Simulation summary

At the HSE06 on r2SCAN geometries level, an O atom (of a hydroxyl; neighbours Ga at 2.02 Å (which has 5 O), In at 2.06 Å (5 O); H at 0.981 Å; 0.98 Å from the defect) at interstitial H (charge +1; as a hydroxyl; nearest metals Ga at 2.5 Å, Ga at 2.6 Å, Zn at 2.6 Å, In at 2.7 Å and Ga at 2.9 Å) in low-density a-InGaZnO4 (ρ = 5.24 g/cm³) (remark: such values missed their lab check; a learned potential made the glass; the sign means little, as η is near 1) shows a ¹⁷O quadrupolar coupling constant C_Q of -5.41 MHz and a quadrupolar asymmetry of 0.94. According to LAK on r2SCAN geometries, an O atom (bonded to 2 In and 2 Zn; 3.66 Å from the defect) at interstitial H (charge +1; as a hydroxyl; nearest metals In at 2.5 Å, In at 2.5 Å, In at 3.0 Å, In at 3.0 Å and In at 3.0 Å) in amorphous InGaZnO_x (In/Ga/Zn molar ratio 5/1/3) (remark: such values missed their lab check; a learned potential made the glass) has a ¹⁷O quadrupolar coupling constant C_Q of 2.16 MHz.